First-principles data

When interstitial O diffusion in NbSi2 (space group P6222, hexagonal) (in the fastest direction, within the (001) plane, under 1 bar of O2, as if the solution stayed dilute and no compound formed) is calculated with PBEsol + harmonic transition-state theory on rescaled r2SCAN geometries and vibrations (remark: not checked against measurements; reaching this path from the most stable site may cost more; beyond the dilute limit, so only a formal value), the log₁₀ of the permeability Φ (atoms m⁻¹ s⁻¹) at 100 °C is 15.6.

When interstitial N diffusion in Re (space group P63/mmc, hexagonal) (in the fastest direction, along [001], under 1 bar of N2, as if the solution stayed dilute and no compound formed) is calculated with r2SCAN + harmonic transition-state theory (remark: this method missed its lab check on diffusivities), the log₁₀ of the permeability Φ (atoms m⁻¹ s⁻¹) at 100 °C is -10.5, the log₁₀ of the permeability Φ (atoms m⁻¹ s⁻¹) at 400 °C is 2.7 and the log₁₀ of the permeability Φ (atoms m⁻¹ s⁻¹) at 800 °C is 8.9.